Computed values

r2SCAN meta-GGA predicts that tetragonal BaTiSi<sub>2</sub>O<sub>7</sub> in P4bm has a crystallographic density D<sub>x</sub> of 3.81 g cm⁻³, a formation energy with respect to competing phases of 21 meV/atom and an E<sub>coh</sub> of 6.48 eV/atom.
r2SCAN meta-GGA predicts that Rb2Na2Se in R-3m has a crystallographic density D<sub>x</sub> of 1.99 g cm⁻³, a formation energy with respect to competing phases of 133 meV/atom, an E<sub>coh</sub> of 1.88 eV/atom and a D(E<sub>F</sub>) of 0.38 per eV per atom.
r2SCAN meta-GGA gives orthorhombic MgAu<sub>2</sub>O<sub>4</sub> in C222<sub>1</sub> a crystallographic density D<sub>x</sub> of 9.19 g cm⁻³, a formation energy with respect to competing phases of -27 meV/atom and an E<sub>coh</sub> of 3.82 eV/atom.
Measurements on SnTe (Fm-3m) find a density of 6.5 g/cm³ and a cohesive energy of 568 kJ/mol (heats of formation). r2SCAN+rVV10 predicts that NaCl-type SnTe has a crystallographic density D<sub>x</sub> of 6.46 g cm⁻³, a formation energy with respect to competing phases of -39 meV/atom and an E<sub>coh</sub> of 3.27 eV/atom.
r2SCAN meta-GGA predicts that tetragonal Ba<sub>2</sub>MoO<sub>5</sub> in P4mm has a crystallographic density D<sub>x</sub> of 5.27 g cm⁻³, a formation energy with respect to competing phases of 90 meV/atom and an E<sub>coh</sub> of 5.72 eV/atom.
r2SCAN+U gives monoclinic Na<sub>2</sub>VHO<sub>2</sub> in C2/m a crystallographic density D<sub>x</sub> of 3.28 g cm⁻³.
Measurements on TeO2 (P41212) find a density of 6.02 g/cm³ (298 K) and a cohesive energy of 3.57 eV per atom (heats of formation). r2SCAN meta-GGA predicts that γ-TeO<sub>2</sub> in P2<sub>1</sub>2<sub>1</sub>2<sub>1</sub> has a crystallographic density D<sub>x</sub> of 5.58 g cm⁻³, a formation energy with respect to competing phases of -64 meV/atom and an E<sub>coh</sub> of 3.71 eV/atom.
r2SCAN meta-GGA gives GeClF in P213 a crystallographic density D<sub>x</sub> of 3.06 g cm⁻³ and a formation energy with respect to competing phases of 67 meV/atom.
r2SCAN meta-GGA predicts that cubic ordered Pt<sub>3</sub>Ga<sub>0.5</sub>Al<sub>0.5</sub> in Fm-3m has a crystallographic density D<sub>x</sub> of 17.75 g cm⁻³, a formation energy with respect to competing phases of 21 meV/atom, an E<sub>coh</sub> of 5.63 eV/atom and a D(E<sub>F</sub>) of 0.70 per eV per atom.
r2SCAN meta-GGA predicts that orthorhombic Co<sub>13</sub>Ga<sub>3</sub> in Amm2 has a crystallographic density D<sub>x</sub> of 8.92 g cm⁻³, an E<sub>coh</sub> of 4.37 eV/atom and a D(E<sub>F</sub>) of 0.46 per eV per atom.
r2SCAN meta-GGA gives orthorhombic SrV<sub>2</sub>O<sub>6</sub> in Pnma a crystallographic density D<sub>x</sub> of 4.22 g cm⁻³, a formation energy with respect to competing phases of -3 meV/atom and an E<sub>coh</sub> of 5.95 eV/atom.
r2SCAN meta-GGA predicts that rhombohedral Ti<sub>3</sub>N in R-3c has a crystallographic density D<sub>x</sub> of 4.75 g cm⁻³, a formation energy with respect to competing phases of 27 meV/atom, an E<sub>coh</sub> of 5.78 eV/atom and a D(E<sub>F</sub>) of 0.75 per eV per atom.
r2SCAN+rVV10 predicts that triclinic (C<sub>2</sub>H<sub>6</sub>)(CH<sub>4</sub>)(HCl)<sub>2</sub>(PClF<sub>2</sub>) in P1 has a crystallographic density D<sub>x</sub> of 1.36 g cm⁻³, a formation energy with respect to competing phases of 39 meV/atom and an E<sub>coh</sub> of 3.51 eV/atom.
Experimentally, SiSe2 (Ibam) has a density of 3.65 g/cm³. Experimentally, SiSe2 (phase not stated) has a cohesive energy of 3.61 eV per atom (heats of formation). r2SCAN+rVV10 predicts that orthorhombic SiSe<sub>2</sub> has a crystallographic density D<sub>x</sub> of 3.68 g cm⁻³, a formation energy with respect to competing phases of 15 meV/atom and an E<sub>coh</sub> of 3.90 eV/atom.
r2SCAN meta-GGA gives WMoSi in P-62m a crystallographic density D<sub>x</sub> of 11.68 g cm⁻³, a formation energy with respect to competing phases of 143 meV/atom, an E<sub>coh</sub> of 6.23 eV/atom and a D(E<sub>F</sub>) of 0.39 per eV per atom.
r2SCAN meta-GGA gives MgB2C in Cmmm a crystallographic density D<sub>x</sub> of 2.56 g cm⁻³, a formation energy with respect to competing phases of 175 meV/atom, an E<sub>coh</sub> of 5.45 eV/atom and a D(E<sub>F</sub>) of 0.16 per eV per atom.
r2SCAN+U gives orthorhombic Ra<sub>2</sub>U<sub>2</sub>O<sub>7</sub> in Cmcm a crystallographic density D<sub>x</sub> of 8.51 g cm⁻³ and a formation energy with respect to competing phases of 33 meV/atom.
r2SCAN+rVV10 predicts that In4Se3 in Pnnm has a crystallographic density D<sub>x</sub> of 5.96 g cm⁻³, a formation energy with respect to competing phases of 9 meV/atom and an E<sub>coh</sub> of 3.22 eV/atom.
DFT (PBEsol) gives Sn3As4 in R-3m a crystallographic density D<sub>x</sub> of 6.64 g cm⁻³, a formation energy with respect to competing phases of 31 meV/atom and a D(E<sub>F</sub>) of 0.27 per eV per atom.
r2SCAN meta-GGA predicts that Ag2Hg2GaAsSe6 in Cm has a crystallographic density D<sub>x</sub> of 6.53 g cm⁻³ and an E<sub>coh</sub> of 2.58 eV/atom.
r2SCAN+rVV10 predicts that trigonal TlIn<sub>2</sub>I<sub>3</sub> in P-3m1 has a crystallographic density D<sub>x</sub> of 6.18 g cm⁻³, a formation energy with respect to competing phases of 42 meV/atom and an E<sub>coh</sub> of 2.53 eV/atom.
r2SCAN meta-GGA predicts that trigonal Rb<sub>2</sub>Mo<sub>3</sub>O<sub>9</sub>(SeO<sub>3</sub>) in P31c has a crystallographic density D<sub>x</sub> of 4.34 g cm⁻³, a formation energy with respect to competing phases of -25 meV/atom and an E<sub>coh</sub> of 5.04 eV/atom.
r2SCAN+U gives CuBe4AlO6 in R-3m a crystallographic density D<sub>x</sub> of 3.94 g cm⁻³ and a formation energy with respect to competing phases of 6 meV/atom.
r2SCAN+rVV10 predicts that trigonal HgMoAsPSe<sub>2</sub> in P3m1 has a crystallographic density D<sub>x</sub> of 6.92 g cm⁻³ and an E<sub>coh</sub> of 3.47 eV/atom.
r2SCAN+U predicts that orthorhombic CdVO<sub>3</sub> in Pnma has a crystallographic density D<sub>x</sub> of 5.22 g cm⁻³ and a formation energy with respect to competing phases of -13 meV/atom.
r2SCAN+rVV10 predicts that InSiPS in Pmn21 has a crystallographic density D<sub>x</sub> of 3.64 g cm⁻³, a formation energy with respect to competing phases of 110 meV/atom and an E<sub>coh</sub> of 3.87 eV/atom.
r2SCAN meta-GGA gives ScGa2Al in P4/mmm a crystallographic density D<sub>x</sub> of 5.23 g cm⁻³, a formation energy with respect to competing phases of 2 meV/atom, an E<sub>coh</sub> of 3.83 eV/atom and a D(E<sub>F</sub>) of 0.37 per eV per atom.
r2SCAN meta-GGA predicts that rhombohedral Hf<sub>2</sub>PbC in R-3m has a crystallographic density D<sub>x</sub> of 13.20 g cm⁻³, a formation energy with respect to competing phases of 45 meV/atom, an E<sub>coh</sub> of 6.47 eV/atom and a D(E<sub>F</sub>) of 0.40 per eV per atom.
PBE0 gives ErReO5 in I-4 a crystallographic density D<sub>x</sub> of 5.42 g cm⁻³ and a formation energy with respect to competing phases of 63 meV/atom.
r2SCAN+rVV10 gives cubic Y<sub>4</sub>C<sub>3</sub> in I-43d a crystallographic density D<sub>x</sub> of 5.38 g cm⁻³, a formation energy with respect to competing phases of 41 meV/atom and an E<sub>coh</sub> of 6.20 eV/atom.
r2SCAN+rVV10 gives monoclinic PtTe<sub>4</sub> in C2/m a crystallographic density D<sub>x</sub> of 8.80 g cm⁻³, a formation energy with respect to competing phases of 94 meV/atom, an E<sub>coh</sub> of 3.39 eV/atom and a D(E<sub>F</sub>) of 0.53 per eV per atom.
r2SCAN meta-GGA predicts that hexagonal Tb<sub>2</sub>NiZnGe<sub>2</sub>H<sub>4</sub> in P-6m2 has a crystallographic density D<sub>x</sub> of 8.08 g cm⁻³ and a D(E<sub>F</sub>) of 0.018 per eV per atom.